Simulation summary

crystal & space group & system & theory & result \\
\hline
monoclinic CuMgFeO$_3$ & No. 8 & - & r2SCAN+U & formation energy from the elements -1.85 eV atom⁻¹ \\
NiOs2O6 & R3 & - & r2SCAN+U & bulk modulus K 178 GPa \\
NiAl3SiN5 & Pmna & - & r2SCAN & ρ 3.92 g cm⁻³; energy above the convex hull of competing phases 63 meV/atom; cohesive energy 5.62 eV atom⁻¹ \\
ZnGa2GeP4 & I-4 & - & r2SCAN & shear modulus μ 57 GPa; Young's modulus 139 GPa \\
Y3TiPd4Sb4 & P-43m & double counting: fixed, bands: pbesol, kelvin: 600 & PBEsol+DMFT at 600 K with a fixed double counting & magnetic-ion contribution to the states at the poorer edge of the DMFT gap (0 if there is no gap or a wide band sets it) 0.00 % \\
(121) tetragonal TaNb$_4$Fe$_4$Si$_4$ surface & No. 87 & - & r2SCAN & work function φ 4.43 eV \\
hexagonal Y$_4$Sc$_4$Rh$_9$B$_{10}$ & No. 191 & without spin polarization & r2SCAN & V/N 13.5 Å³/atom \\
orthorhombic Sr$_3$ScInSb$_4$ & No. 19 & - & r2SCAN & formation energy from the elements -1.03 eV atom⁻¹ \\
Lu2BeO4 & I4/mmm & - & r2SCAN & V/N 9.8 Å³/atom \\
tetragonal CdZnGe$_2$As$_4$ & No. 121 & - & r2SCAN+rVV10 & formation energy from the elements -0.12 eV atom⁻¹ \\
(111) antiperovskite Co$_3$CuN surface & - & - & r2SCAN & γ$_{surf}$ 1.99 J m⁻² \\
Ge2TcO6 & P21/c & (011) surface & r2SCAN & γ$_{surf}$ 1.48 J m⁻² \\
orthorhombic Au$_2$SbSe$_3$ & No. 57 & - & r2SCAN+rVV10 & ρ 7.74 g cm⁻³; energy above the convex hull of competing phases 20 meV/atom; cohesive energy 3.23 eV atom⁻¹ \\
triclinic Zr$_2$CO$_6$ & No. 2 & - & r2SCAN+rVV10 & formation energy from the elements -2.91 eV atom⁻¹ \\
monoclinic Cr$_2$RuS$_5$ & No. 15 & - & r2SCAN+rVV10 & maximum on-site magnetic moment 2.53 Bohr magnetons; net magnetization 0.00 T; absolute DOS spin polarization at E$_F$ 0.00 %; magnetic energy difference ΔE = E$_{other}$ − E$_{FM}$ (lowest-energy other order) -12 meV per magnetic atom \\
MoCu6 & R-3 & - & r2SCAN & ρ 9.32 g cm⁻³; energy above the convex hull of competing phases 211 meV/atom; cohesive energy 3.93 eV atom⁻¹; electronic density of states at the Fermi level N(E$_F$) 0.40 per eV per atom \\